Crystal, Space group, Theory, Result, measured
Sr3NiIr2O9, "P-3m1, no. 164", r2SCAN+U, Ni local moment 1.71 μB; Ir local moment 0.86 μB, -
YCrCl6, "C2, no. 5", r2SCAN+U+rVV10, Cr local moment 2.74 μB, -
Ag3MoI2Br6, "C2/m, no. 12", r2SCAN+U+rVV10, Mo local moment 2.20 μB; I local moment -0.18 μB, -
Cs2RaZn3F12, "R-3m, no. 166", r2SCAN, Zn local moment 0.22 μB, -
CaRuBN, "P4/nmm, no. 129", r2SCAN, Ru local moment 0.51 μB, -
Hf3NbMn4, "Pmmm, no. 47", r2SCAN, Nb local moment -1.04 μB, -
Co6Ni5Rh, "Cmmm, no. 65", r2SCAN, Rh local moment 0.81 μB, -
ScFe4Sn6, I-42m, r2SCAN, Sc local moment -0.05 μB; Fe local moment 2.48 μB, -
Na3LiCoTeO6, C2, r2SCAN+U, Co local moment 2.62 μB, -
RbAgNpCl6, P-31c, r2SCAN+rVV10, Np local moment 2.87 μB, -
TiFeNi2, P4/mmm, r2SCAN, Ti local moment -0.62 μB; Fe local moment 2.37 μB; Ni local moment 0.26 μB, -
Pb3CuGe5O14, "C2/c, no. 15", r2SCAN, Cu local moment 0.68 μB, -
RbMn3(CO3)4, "R32, no. 155", r2SCAN+U, Mn local moment 4.04 μB, -
CuPuF6, "P-1, no. 2", r2SCAN, Cu local moment -0.79 μB; Pu local moment 3.45 μB, -
NbRhIrZn, F-43m, r2SCAN, Nb local moment 0.10 μB; Rh local moment 0.40 μB; Ir local moment 0.19 μB, -
Hf5Co4Cu, "P4/mmm, no. 123", r2SCAN, Cu local moment -0.08 μB, -
Sr2CuRhO6, "I4/m, no. 87", r2SCAN, Cu local moment 0.79 μB; Rh local moment 1.16 μB, -
Ni14PtAl, "Amm2, no. 38", r2SCAN, Pt local moment 0.20 μB; Al local moment -0.03 μB, -
NiPd6Au5, "Immm, no. 71", r2SCAN, Ni local moment 1.26 μB, -
Y6RuBi2, "P-62m, no. 189", r2SCAN+rVV10, Ru local moment 0.17 μB, -
LiPuO3, "Pnma, no. 62", r2SCAN, Pu local moment 2.75 μB, -
NiTa2F12, "P-1, no. 2", r2SCAN+U+rVV10, Ni local moment 1.77 μB, -
C7H17EuO11, P-1, r2SCAN+rVV10, Eu local moment 5.96 μB, -
CsTl2MnI8, "P2/m, no. 10", r2SCAN+U+rVV10, Mn local moment 4.52 μB, -
VIBr3, "Pmn2_1, no. 31", r2SCAN+U+rVV10, V local moment 1.07 μB; I local moment -0.05 μB, -
CeMn2SnO6, "R3, no. 146", r2SCAN+U, Ce local moment 0.05 μB, -
MnNi3, "P6_3/mmc, no. 194", r2SCAN, Mn local moment 3.57 μB; Ni local moment 0.76 μB, "MnNi3 (Cu3Au type, ordered, Pm-3m): ordered moment 3.18 μB (for Mn, 298 K, neutron diffraction); MnNi3 (Pm-3m): ordered moment 0.3 μB (powder, for Ni, ordered, W = 0.905, neutron diffraction)"
Fe3CoNi6, "P2_1/m, no. 11", r2SCAN, Co local moment 1.97 μB, -
YMnPt6, "P4/mmm, no. 123", r2SCAN, Mn local moment 4.14 μB, -
KZnCrF6, P-31c, r2SCAN+U, Cr local moment 2.42 μB, -
Hf2ZrCo4Si4, "Immm, no. 71", r2SCAN, Zr local moment -0.10 μB; Co local moment 0.60 μB, -
CrV3Sb2(PO4)6, P1, r2SCAN+U, Cr local moment 2.35 μB, -